Calculated properties

clean molybdenum (110) surface, reaction Ru(tmm)(CO)3 → Ru(tmm)(CO)2* + CO* (Ru(tmm)(CO)3 = tricarbonyl(trimethylenemethane)ruthenium) at a full inhibitor layer of trimethoxy(propyl)silane (bound by Si(nPr)(OMe)3 → SiC5H13O2* + CH2O* + ½ H2; 2.0 per nm²), less one molecule per cell,, at a gas pressure of 10 Pa, in a 1.54 nm² simulation cell / transition-state theory on r2SCAN+rVV10 (remark: not checked against measurements; the inhibitors move aside, over an unknown barrier; the product can fall back, so it assumes a further step that takes 1 s; with estimated vibrations) / log10 of the net rate per site in s⁻¹, ignoring competing reactions (150 °C) -8.6 / log10 of the net rate per site in s⁻¹, ignoring competing reactions (250 °C) -6.9 / log10 of the net rate per site in s⁻¹, ignoring competing reactions (350 °C) -5.8
gas-phase reaction HfCl4 + cyclo[OSiH2OSiH2OSiH2OSiH2] → Hf(OSiH2OSiH2OSiH2OSiH2Cl)Cl3, second reactant: a molecular model of a siloxane ring of four Si; surface modeled: silica / PW6B95-D3(BJ)//ωB97X-D3(BJ) (remark: not checked against measurements; the new group bends back onto the metal, which a surface may not allow) / reaction enthalpy at 298 K -28.9 kJ/mol
gas-phase protolysis Mo(CH2CHCH2)Cp(CO)2 + HI → MoCpI(CO)2 + CH3CHCH2 / ωB97M-V//ωB97X-D3(BJ) (remark: this method missed its lab check on activation energies; DFT didn't confirm the whole path; part of the path wasn't followed, so the barrier may be higher) / transition-state enthalpy at 298 K (relative to the separated reactants, singlet path) 55.6 kJ/mol
tetragonal (P42/nmc) ZrO2 doped with Y on 6.25% of the cation sites, with compensating vacancies on 1.56% and uncompensated vacancies on 3.12% of the O sites, σ = 0, single SQS configuration, Zr30Y2O61 / LDA (remark: the same calculation in r2SCAN+rVV10 missed its lab check) / energy relative to the polar Pca21 phase -32.8 meV per formula unit